Calculated properties

[r²SCAN+rVV10] Hf₂Mn₃TiV₆ (Immm, No. 71): E_form = -0.01 eV atom⁻¹
[rev-vdW-DF2] Cu₂GaO₄Sc (P3̄m1, No. 164): E_form = -2.00 eV atom⁻¹
[DFT-r2SCAN] Gd₃In₃PdRh₅ (Imm2, No. 44): E_form = -0.74 eV atom⁻¹
[OFR2] O₆SrTeZr (P312, No. 149): E_form = -2.40 eV atom⁻¹
[DFT-HSE06] Sc₂TiZn (P4/mmm, No. 123) (remark: doubtful: it includes the strain energy of another functional's geometry): E_form = -0.13 eV atom⁻¹
[r²SCAN+rVV10] S₂Te₄W₃ (P1, No. 1): E_form = -0.36 eV atom⁻¹
[BLYP] GeSi₇W₄ (Imm2, No. 44) (remark: doubtful: it includes the strain energy of another functional's geometry): E_form = 0.12 eV atom⁻¹
[r²SCAN+SOC] MoRu2Cu (P4/mmm): E_form = 0.12 eV atom⁻¹
[DFT-PBEsol] AuIn₂ (I4/mcm, No. 140): E_form = -0.18 eV atom⁻¹; vs experimental value: AuIn2 (Fm-3m): formation enthalpy = -18 kcal/mol, or -0.26 eV/atom (298.15 K)
[DFT-HSE06] MoO₆V₃ (R3, No. 146) (remark: doubtful: it includes the strain energy of another functional's geometry): E_form = -2.51 eV atom⁻¹
[r²SCAN+SOC] Hg₂Mg₃S₆Zn (P3m1, No. 156): E_form = -1.07 eV atom⁻¹
[r²SCAN+D4] BeTe₅Zn₄ (I4̄m2, No. 119) (remark: doubtful: it includes the strain energy of another functional's geometry): E_form = -0.52 eV atom⁻¹
[PET-OMat-S (machine-learned potential)] Cs4TlCl5 (I4): E_form = -1.93 eV atom⁻¹
[DFT-r2SCAN] AlCsCuF₆ (C2, No. 5): E_form = -3.02 eV atom⁻¹
[rVV10] S₅SeSn₂W (P3m1, No. 156): E_form = -0.41 eV atom⁻¹
[DFT-PBEsol] In3Al3Sb2As4 (P3m1): E_form = -0.20 eV atom⁻¹
[DFT-PBEsol] CHf₃N₃Ti (Pm3̄m, No. 221): E_form = -1.66 eV atom⁻¹
[DFT-HSE06] GaN₈Sc₇ (P4/mmm, No. 123): E_form = -1.83 eV atom⁻¹
[DFT-HSE06] Hf₂Si₆Ta (C222, No. 21) (remark: doubtful: it includes the strain energy of another functional's geometry): E_form = -0.52 eV atom⁻¹
[r²SCAN+rVV10] Al₃InN₃Sb (P3m1, No. 156): E_form = -1.08 eV atom⁻¹
[DFT-r2SCAN] Ga2Al4P3N3 (P3m1): E_form = -0.69 eV atom⁻¹
[PET-MAD-S 1.6 (machine-learned potential)] MoRh2Al3 (P4/mmm): E_form = -0.80 eV atom⁻¹
[SCAN] Ti4C2AsP (P-6m2): E_form = -1.09 eV atom⁻¹
[DFT-r2SCAN] LiAlSe₂ (lithium aluminum selenide) (P3̄m1, No. 164): E_form = -1.19 eV atom⁻¹
[PET-MAD-S 1.6 (machine-learned potential)] Ge₃Mg₄N₈Si (P1, No. 1): E_form = -0.92 eV atom⁻¹
[DFT-HSE06] Ga3AlNAs3 (Pmm2): E_form = -0.30 eV atom⁻¹
[vdW-DF2] K₂Nb₃O₉Rb (P3m1, No. 156): E_form = -2.87 eV atom⁻¹
[MS0] Ga₃Ni₂Sr (P6/mmm, No. 191): E_form = -0.40 eV atom⁻¹
[PET-OMat-S (machine-learned potential)] Cu₂PdSn₂ (P6̄m2, No. 187): E_form = -0.13 eV atom⁻¹
[DFT-r2SCAN] Cu2Te2Se (R-3m): E_form = 0.00 eV atom⁻¹
[SevenNet-l3i5+D3(BJ) (machine-learned potential)] GeZr4S3Se7 (P3m1): E_form = -1.18 eV atom⁻¹
[DFT-HSE06] HfV2N (P4/nmm): E_form = -0.94 eV atom⁻¹